Calculated properties

crystal	symmetry	functional	remark	result
Ta2VIr	Fm-3m	r²SCAN	-	σ_abs/V for a small spherical nanoparticle in water at λ = 400–700 nm 10 μm²/μm³; σ_abs/V for a small spherical nanoparticle in water at λ = 700–1350 nm 2.4 μm²/μm³
TiCuAl₂	P4/mmm	r²SCAN	-	σ_abs/V for a small spherical nanoparticle in water at λ = 400–700 nm 12 μm²/μm³; σ_abs/V for a small spherical nanoparticle in water at λ = 700–1350 nm 5.0 μm²/μm³
K₂CaTa₂O₇	I4/mmm	r²SCAN	-	in-plane (ab) hole effective mass 2.5 m_e; c-axis hole effective mass 48 m_e
K₄NaCuO₂Se	P4/mmm	r2SCAN+rVV10	-	per-atom electron population of the occupied Se(4p) states 5.3; occupied Se 4p band center relative to the valence band maximum -1.33 eV
LaPdAuZn	R3m	r²SCAN	-	absorptive part of the interband relative permittivity at 3 eV 9.8; absorptive part of the interband relative permittivity at 5 eV 5.7
RbBeTiS₃	Cmcm	r²SCAN	-	μ_Ti 0.80 Bohr magnetons
C₁₆H₁₅NOS	P1	r2SCAN+rVV10	-	E_hull 196 meV/atom; cohesive energy per atom 5.02 eV per atom; ρ_calc 1.45 g/cm3
Ni3Bi4	C2/m	r²SCAN	-	⟨V_Bader⟩(Ni) 14.3 Å^3; ⟨V_Bader⟩(Bi) 27.0 Å^3
FrAmPo2	R-3m	r2SCAN+rVV10	-	partial DOS of Am 6d states at E_F per eV and Am atom 0.12; partial DOS of Am 5f states at E_F per eV and Am atom 1.95; partial DOS of Po 6p states at E_F per eV and Po atom 0.60
YRhPtAu	Pmmm	r²SCAN	-	per-atom electron population of the occupied Au(5d) states 9.6; centre of gravity of the occupied Au 5d states with respect to the Fermi energy -4.67 eV
β-copper pyrophosphate	C2/m	r2SCAN+U	-	maximum sphere-projected spin moment 0.76 Bohr magnetons
Sr₂La₂In₃	R3̄m	r²SCAN	-	bulk modulus B_0 32 GPa
K7NbAs4	Pmn21	r2SCAN+rVV10 shifted to the HSE06 gap	-	calculated excess of the optical onset over the energy gap 0.05 eV; threshold energy for direct absorption of 10 per micrometer 2.03 eV; direct optical absorption coefficient α at λ = 589 nm 18 per μm; theoretical maximum power conversion efficiency of a 0.5 μm thick solar cell from direct absorption 23.2 %
Hf₃PdC	Cmcm	r²SCAN	-	enthalpy of formation -0.76 eV per atom
K4La3PrS8	R-3m	r2SCAN+rVV10 shifted to the HSE06 gap	4f levels left out	threshold energy for direct absorption of 1 per micrometer 3.65 eV; calculated excess of the optical onset over the energy gap 0.27 eV; threshold energy for direct absorption of 10 per micrometer 3.78 eV; direct optical absorption coefficient α at λ = 589 nm 0.00 per μm; theoretical maximum power conversion efficiency of a 0.5 μm thick solar cell from direct absorption 0.8 %
Y₂CoSi	Amm2	r²SCAN	-	⟨V_Bader⟩(Y) 17.1 Å^3; ⟨V_Bader⟩(Co) 24.9 Å^3; ⟨V_Bader⟩(Si) 27.5 Å^3